We ran DFT (PBEsol) on PNO (P-4, No. 81) and found that its lowest optical phonon at the zone centre (negative if imaginary) is 79.80 cm⁻¹, its mean lattice thermal conductivity at 300 K is 32.15 W/(m K), its lattice thermal conductivity across the c axis at 300 K is 35.75 W/(m K), its lattice thermal conductivity along the c axis at 300 K is 24.96 W/(m K) and its mean lattice thermal conductivity at 300 K with a single isotope of each element is 32.18 W/(m K).
We ran DFT (PBEsol) on SrInO$_6$I (P312, No. 149) and found that its lowest optical phonon at the zone centre (negative if imaginary) is 96.49 cm⁻¹, its mean electronic relative permittivity is 3.492, its long-wavelength refractive index (mean over directions) is 1.869 and its birefringence (extraordinary less ordinary index) is -0.168.
We ran DFT (PBEsol) on Mg$_5$Se$_2$Te$_3$ (I-4m2, No. 119) (in the unit cell of Mg$_5$S$_2$Te$_3$) and found that its static dielectric constant is 7.5.
We ran hybrid DFT (HSE06) on GaAlB$_2$N$_4$ (Amm2, No. 38) (-0.75% isotropic strain within the (001) plane) and found that its theoretical smallest direct gap is 4.565 eV, its energy relative to the unstrained cell is 1.628 meV/atom and its mean in-plane stress, positive in tension is -3.996 GPa.
When CsScCdF6 (P312) is calculated with GAM, the mean electronic relative permittivity is 2.080, the long-wavelength refractive index (mean over directions) is 1.442 and the birefringence (extraordinary less ordinary index) is -0.047.
We ran hybrid DFT (HSE06) on NiAs-type PtSn (P63/mmc) (-0.8% biaxial strain in the (11-20) plane) (remark: without LO-TO splitting) and found that its highest zone-center phonon is 202 cm⁻¹.
When Y$_3$CuAl$_3$Ge$_2$ (P-62m, No. 189) is calculated with MS2, the theoretical band gap is 0.00 eV.
When Cd$_3$ZnO$_4$ (P-43m, No. 215) (+1% isotropic strain within the (110) plane) is calculated with DFT (LDA), the volume is 14.6 Å³ per atom.
When Co5In (P-62m) is calculated with DFT (PBEsol), the elastic constant C13 is 127.5 GPa, the elastic constant C33 is 354.5 GPa, the elastic constant C44 is 78.97 GPa, the largest spin moment on one atom is 1.526 μB, the Poisson's ratio (Hill average) is 0.330 and the longitudinal speed of sound in a polycrystal is 5.414 km/s.
We ran DFT (PBEsol) on Zr$_2$Rh$_6$B (Fm-3m, No. 225) and found that its formation energy is -0.85 eV per atom.
We ran optB88-vdW on NbWTiC$_3$ (Cm, No. 8) and found that its density of states within about 0.2 eV of the Fermi level is 0.638 states/eV per atom.
We ran PET-OMAD-S (machine-learned potential) on In$_6$N$_4$PAs (P3m1, No. 156) and found that its formation energy is 0.08 eV per atom.
When ScYPtGa (Amm2, No. 38) is calculated with DFT (PBEsol), the Poisson's ratio (Hill average) is 0.337, the longitudinal speed of sound in a polycrystal is 4.073 km/s, the transverse speed of sound in a polycrystal is 2.022 km/s and the elastic Debye temperature is 247.0 K.
When ScSb3Se4S2 (Pm) is calculated with HSE06+D3(BJ), the theoretical band gap is 0.96 eV.
We ran DFT (r2SCAN) on TaNb$_2$WP$_4$ (Pmm2, No. 25) and found that its density of states within about 0.2 eV of the Fermi level is 0.394 states/eV per atom.
When HgTe (Pnma, No. 62) is calculated with BEEF-vdW, the highest zone-centre vibration of the computed cell is 138.3 cm⁻¹.